Ge4S2TeSe (space group No. 6), 1 + 1 superlattice by rVV10 → mean distance from Te to its 3 nearest neighbours 2.799 Å, mean distance from Se to its 3 nearest neighbours 2.632 Å